Computed values

| Crystal | Case | Method | Remark | lg of the substrate-to-substrate uptake rate ratio, W(110) divided by Si3N4, T = 150 °C | lg of the substrate-to-substrate uptake rate ratio, W(110) divided by Si3N4, T = 250 °C | lg of the substrate-to-substrate uptake rate ratio, W(110) divided by Si3N4, T = 350 °C |
|---|---|---|---|---|---|---|
| bare W(110) versus amorphous Si3N4 with surface densities of 4.3 nm⁻² NH2 and 4.3 nm⁻² NH | initial uptake of trichloro(cyclopentadienyl)hafnium after the inhibitor aniline (100 Pa; a layer with a one-molecule gap in each cell wherever it stays), partial pressure of the precursor: 10 Pa | transition-state theory on r²SCAN+rVV10 (no better than guessing on published processes) | this method missed its lab check on sticking probabilities; first steps on ideal surfaces, not a film's selectivity; one patch of a glass that a learned potential made; the slab has a lower form; this approach missed its lab check on selectivity; uptake on W(110) may be too high | 0.8 | 1.7 | 2.5 |